Simulation summary

K2SrZn2S4 [#12] | MVS | CBM effective mass: 0.34 m_0
SrGeF [#166] | PBEsol | CBM effective mass: 0.08 m_0
C4H16Cl6N2Pt [#71], uniaxial strain ∥ [100]: -1.6% | mBEEF (remark: doubtful) | CBM effective mass: 1.63 m_0
YScN2 [C2] | r2SCAN (remark: doubtful) | CBM effective mass: 0.23 m_0
AgHS [#39] | rSCAN | CBM effective mass: 0.49 m_0
Al2Ge2O7 [#15] | PBEsol | CBM effective mass: 0.38 m_0
SiGe [I-4], on the lattice of SiSn | MS2 (remark: doubtful: the gap is so narrow that the bands may be inverted) | CBM effective mass: 0.02 m_0
SrHgGeSe4 [#40], 3 GPa | HLE16 | CBM effective mass: 0.59 m_0
KGaSe2 [#122], using the KInSe2 cell parameters | vdW-DF3-opt1 (remark: doubtful: it relaxed to a cell whose proportions differ from the given one's by over 8%) | CBM effective mass: 0.27 m_0
CuLi2IrH6 [P-3m1] | r2SCAN | CBM effective mass: 0.52 m_0
In2Al5Sb6As [#160] | TASK | CBM effective mass: 0.21 m_0
double perovskite barium zinc tungstate, using the Sr2ZnWO6 cell parameters | r2SCAN | CBM effective mass: 1.50 m_0
As2SeO6 [Ccce] | PBEsol | CBM effective mass: 0.59 m_0
Li2ZnGeS4 [Pmn21] | HSE06 | CBM effective mass: 0.31 m_0
tellurobismuthite (bismuth telluride) | HISS | CBM effective mass: 0.12 m_0; vs measured: electron mass = 0.58 m_e (tetradymite, density-of-states)
YSc4InN6 [#10], using the YSc4GaN6 cell parameters | PBEsol | CBM effective mass: 0.21 m_0
ZnAl2O4 spinel [Fd-3m], +2.4% biaxial strain in the (111) plane | GLLB-SC | CBM effective mass: 0.39 m_0
ordered Cd0.6Mg0.4Te [#160], (0001) plane strained biaxially by +0.8% | LAK | CBM effective mass: 0.14 m_0
Y6WS12 [#148], (0001) plane strained biaxially by -1.6% | r2SCAN | CBM effective mass: 0.82 m_0
Mo2O2ICl7 [#1], (100) plane strained biaxially by -1.5% | r2SCAN+rVV10 | CBM effective mass: 1.33 m_0
Cd3STe2 [#44] | PBEsol | CBM effective mass: 0.07 m_0
La2GeBr2 [#164], applied [1-100]–[11-20] shear of +1.12% | rev-vdW-DF2 (remark: doubtful) | CBM effective mass: 0.29 m_0
wurtzite cadmium selenide, +2.4% strain along the [1-100] axis, no transverse cell relaxation | PBEsol | CBM effective mass: 0.05 m_0; vs measured: unstrained CdSe (P63mc): electron mass = 0.13 m_e (at Γ)
Pb4Te2SSe [#8] | WC | CBM effective mass: 0.39 m_0